{"formula": "otherwise hydrogen-terminated Si(110) surface", "case": "reaction NH3(g) → NH2* + H* (dissociative adsorption) at two top atoms that face each other across a trough (bare Si and bare Si), lateral cell area of 1.25 nm²", "xc": "HSE06-D3(BJ)//r2SCAN+rVV10", "remark": "not checked against measurements", "adsorption energy before reaction (negative if bound) [eV]": -1.69, "reaction energy (from the separated reactants to the product) [eV]": -2.46}
{"formula": "α-cristobalite SiO2(101) surface with 4.9 single silanol groups/nm²", "case": "reaction O-SiH3* + tBuOH → O-SiH2(OtBu)* + H2 (co-reactant's ligand exchange; following O-H* + SiH3(NiPr2) → O-SiH3* + HNiPr2; the grafted Si is bonded to one O of the surface), lateral cell size 1.63 nm²", "xc": "HSE06-D3(BJ)//r2SCAN+rVV10", "remark": "not checked against measurements", "adsorption energy before reaction (negative if bound) [eV]": -0.96, "reaction energy (from the separated reactants to the separated products) [eV]": -1.26, "reaction energy (from the separated reactants to the adsorbed products, before desorption) [eV]": -1.32, "desorption energy of the gaseous product [eV]": 0.06}
{"formula": "(0001)-oriented beta-Si3N4 with surface concentrations of 6.0 NH2/nm2 and 6.0 NH/nm2", "case": "reaction N-H* + SiMe(OMe)3 → N-SiMe(OMe)2* + MeOH (first ligand exchange), lateral cell size 1.50 nm²", "xc": "HSE06-D3(BJ)//r2SCAN+rVV10 with a ωB97M-V cluster correction", "remark": "not checked against measurements", "adsorption energy before reaction (negative if bound) [eV]": -0.69, "reaction energy (from the separated reactants to the separated products) [eV]": -0.15, "reaction energy (from the separated reactants to the adsorbed products, before desorption) [eV]": -0.27, "desorption energy of the gaseous product [eV]": 0.12}
{"formula": "otherwise Cl-terminated Ge(001)-(2×1)", "case": "reaction SnCl2(g) → SnCl2* (addition to dangling bonds; the Sn atom bridges the two sites) at the two atoms of one dimer (bare Ge and bare Ge), lateral cell area of 2.56 nm²", "xc": "HSE06-D3(BJ)//r2SCAN+rVV10 with a ωB97M-V cluster correction", "remark": "not checked against measurements; one of the step's bonds has already formed", "adsorption energy before reaction (negative if bound) [eV]": -0.90}